Simulation summary

| compound | space group | case | theory | remark | result |
|---|---|---|---|---|---|
| CH₂C(a) → CHC(a) + H(a) on the Ru(0001) facet | - | - | optB88-vdW//rev-vdW-DF2 | not checked against measurements | reaction energy E_rxn, non-interacting separate adsorbates 0.03 eV |
| β-trisilicon tetranitride | P6₃/m, hexagonal | substitutional gold on the silicon site, charge 0, spin 1/2, about C1 symmetry, nucleus: Si with 4 N at 1.69 to 1.74 Å, 1.69 Å from the atom with the most spin, the lower in isotropic coupling's size of 2 such | r2SCAN on HSE06 geometries | the ground state is unsure; the isotropic part lacks core polarization | isotropic hyperfine interaction with the ²⁹Si nucleus 11.2 MHz; silicon-29 dipolar hyperfine coupling constant (A∥ − A_iso)/2 -1.44 MHz |
| clean Mo(110) surface | - | tricarbonyl(1,3-cyclohexadiene)ruthenium adsorbed, 1.12 nm² cell | r2SCAN+rVV10 | - | change in the surface-normal dipole moment per cell on adsorption, positive if its positive end is on the vacuum side 0.41 e Å; Δφ on adsorption -0.70 eV; zero-point energy correction to the adsorption energy -0.08 eV; entropy of adsorption in the harmonic approximation at 250 °C and 1 bar -258 J/(mol K) |
| the intermediate in the aqueous cleavage of the Zn-O bond of Zn(OH)(H2O)2-OGa(OH)2(H2O) (a cluster model of an oxide of In, Ga, Zn or Sn, such as IGZO or ITO) by H2O2 (keeping its O-O bond) | - | 3 further explicit waters, etchant at 1 mol/L, a path on which the metal first binds the new group; at this point: with the bond whole and a new group other than water on the metal | ωB97M-V/SMD//B3LYP-D4 | - | bond order (Wiberg) of the Zn–O linkage to the departing fragment 0.14; IAO-derived charge of the zinc center 1.56 e; IAO partial charge of the leaving oxygen atom -0.96 e |
| clean Cu(111) surface | - | reaction CF3C2H4SH → C3H4F3S* + H* (by C-H scission), 0.88 nm² cell, gas at 10 Pa | transition-state theory on rev-vdW-DF2//r2SCAN+rVV10 | this method missed its lab check on sticking probabilities; assumes that the H is carried off; with estimated vibrations | log₁₀ of the net reaction rate per surface site (s⁻¹) at 150 °C, side reactions ignored -8.9; log₁₀ of the net reaction rate per surface site (s⁻¹) at 250 °C, side reactions ignored -7.3; log₁₀ of the net reaction rate per surface site (s⁻¹) at 350 °C, side reactions ignored -6.2; log₁₀ of the net reaction rate per surface site (s⁻¹) at 450 °C, side reactions ignored -5.3 |
| Pt_4 cluster adsorbed on a freestanding MoS₂ monolayer with a top-side S vacancy concentration of 1/16 | - | lowest heaped or upright form | r2SCAN+rVV10 | - | shortest Pt-Pt bond length in the cluster 2.54 Å; closest contact with a surface S atom 2.33 Å; overall charge state of the cluster from Bader charge analysis -0.06 e; Hirshfeld-partitioned net spin moment on the supported cluster 0.0 Bohr magnetons; adhesion energy of the cluster to the support, without cluster relaxation energy (positive = attractive) 7.58 eV |
| lithium aluminide | Fd-3m, cubic | lithium-on-aluminum antisite defect | RPBE + defect scattering theory | not checked against measurements | dρ_0/dc (c → 0) 35.5 μΩ cm per at.% |
| wz-Al₀.₇₅Sc₀.₂₅N with a cation-site La concentration of 16.7% | - | (0001) film at -3% biaxial strain, one quasi-random Al28Sc12La8N48 cell, uniform polarization reversal through the layered hexagonal structure | r2SCAN+rVV10 | not checked against measurements | activation barrier for ferroelectric switching 413.2 meV per formula unit; E_reversed − E_initial (dopants fixed in place) -5.9 meV per formula unit; Ps along c (ΔP/2) 120.2 μC cm⁻² |
| coincidence interface of Rh(111) with Ta-terminated WC-type TaN(0001) | - | matched at 16:13 surface cells, rotated by 13.9°, TaN strained by 1.5% and 1.5% | r2SCAN+rVV10 | the same calculation in r2SCAN missed its lab check; an idealized interface; its electronic or magnetic state is unsure | Wad 6.51 J m-2 |
| 2H-stacked WSe₂ (P63/mmc) in which arsenic substitutes for 2.08% of the selenium atoms (impurity density 6.7×10²⁰ cm⁻³) | - | bulk layered crystal, periodic array of neutral dopants, at the undoped r2SCAN+rVV10 lattice, no spin-orbit coupling | LAK on r2SCAN+rVV10 geometries | the same calculation in HSE06 missed its lab check | calculated doping-induced band gap change between the host-like band edges -0.056 eV |
| polar orthorhombic (Pca21) ZrO2 with Sc on 6.25% of the cation sites, compensating vacancies on 1.56% of the O sites and uncompensated vacancies on 1.56% of the O sites | - | stress-free, one quasi-random Zr30Sc2O62 cell, uniform polarization reversal with the polar and spacer layers swapping roles | DFT-LDA | the same calculation in r2SCAN+rVV10 missed its lab check; real films switch at far lower fields | homogeneous-switching coercive field from the path's steepest slope, forward 8.3 MV/cm; intrinsic coercive field from the maximum slope of the switching path, backward 7.7 MV/cm |
| coincidence interface of Cu(111) with N-terminated TiN(111) | - | matched at 4:3 surface cells, rotated by 30°, TiN strained by -2.4% and -2.4% | r²SCAN | an idealized interface | lowest formation energy of an interfacial Cu vacancy (against bulk Cu) 0.26 eV; lowest formation energy of an interfacial Cu interstitial (against bulk Cu) 2.95 eV |